Simulation summary

Q: What does r²SCAN give for the (112) surface of MgIrSi (Pnma)?
A: The work function is 4.3 eV.

Q: What does r2SCAN+rVV10 give for orthorhombic SrPdIn(210) (No. 62)?
A: The work function is 3.3 eV.

Task: estimate the r²SCAN result for orthorhombic Ca₃Tl₂Ge₃(114) (No. 62).
Answer: work function 3.8 eV

Q: What does r²SCAN give for the (100) surface of RhSn (P213)?
A: The work function is 4.4 eV.

Q: What does r²SCAN give for rhombohedral Pr₂NiIr₃(011̄2) (No. 166) (nonmagnetic calculation)?
A: The work function is 3.4 eV.

Q: What does r²SCAN give for the (130) surface of Zr3OsO (Cmcm)?
A: The work function is 3.9 eV.

Task: estimate the r²SCAN result for orthorhombic ThTaC₂(111) (No. 62).
Answer: work function 3.5 eV

Task: estimate the r2SCAN+rVV10 result for orthorhombic TiMoTc(130) (No. 63).
Answer: work function 3.9 eV

Q: What does r²SCAN give for tetragonal Sc₂AgSi₂(100) (No. 127)?
A: The work function is 3.3 eV.

Task: estimate the r²SCAN result for cubic CeRh₂Au(311) (No. 225).
Answer: work function 3.4 eV

Task: estimate the r2SCAN+rVV10 result for orthorhombic ZrSeCl(001) (No. 59).
Answer: work function 5.0 eV

Task: estimate the r²SCAN result for orthorhombic LuNiGa₄(112) (No. 63) (nonmagnetic calculation).
Answer: work function 4.3 eV

Task: estimate the r²SCAN result for orthorhombic Ca₂AuZn₅(130) (No. 63).
Answer: work function 3.4 eV

Q: What does r²SCAN give for orthorhombic ZrTi₂Bi(130) (No. 63)?
A: The work function is 3.4 eV.

Task: estimate the GGA-PBEsol result for tetragonal Nb₅V₂(110) (No. 139).
Answer: work function 4.6 eV

Task: estimate the LDA result for cubic Ti₂MoIr(331) (No. 225).
Answer: work function 4.3 eV

Q: What does r²SCAN give for tetragonal Sc₂Fe(001) (No. 139) (nonmagnetic calculation)?
A: The work function is 3.2 eV.

Task: estimate the LDA result for rhombohedral TaV₂C₂(011̄5) (No. 166).
Answer: work function 4.4 eV

Q: What does r2SCAN+rVV10 give for the (221) surface of TiIr (Pm-3m)?
A: The work function is 4.1 eV.

Task: estimate the r²SCAN result for the (221) surface of Ti3Sn (Cmcm).
Answer: work function 4.0 eV

Task: estimate the r²SCAN result for alpha-NbPt₃(001).
Answer: work function 5.2 eV

Q: What does r²SCAN give for rhombohedral SnV₆O₁₂(011̄2) (No. 148)?
A: The work function is 5.0 eV.

Task: estimate the LDA result for orthorhombic Sc₄HfN₅(010) (No. 71).
Answer: work function 2.9 eV

Task: estimate the r²SCAN result for cubic Ni₃Al₁₅Ge₄(211) (No. 229) (nonmagnetic calculation).
Answer: work function 4.2 eV

Q: What does RPBE give for the (010) surface of La2Pd4Zn5 (Fmmm)?
A: The work function is 2.8 eV.

Q: What does r2SCAN+rVV10 give for alpha-Nb₂C(001) (No. 62)?
A: The work function is 3.8 eV.

Q: What does r²SCAN give for the (10-11) surface of Pd2HfGa (P63/mmc)?
A: The work function is 3.9 eV.

Q: What does r²SCAN give for monoclinic Ti₅N₂(100) (No. 15)?
A: The work function is 3.9 eV.

Task: estimate the r²SCAN result for monoclinic VO₂(100) (No. 5).
Answer: work function 5.2 eV
In experiments on VO2 (P21/c), the work function is 4.81 eV.

Q: What does r²SCAN give for orthorhombic Co₃Be₅(111) (No. 65) (nonmagnetic calculation)?
A: The work function is 4.9 eV.

Task: estimate the r2SCAN+rVV10 result for rhombohedral Pd₃Te₈(101̄0) (No. 148).
Answer: work function 4.8 eV

Q: What does r²SCAN give for the (120) surface of BaW2O6 (Cmcm)?
A: The work function is 2.8 eV.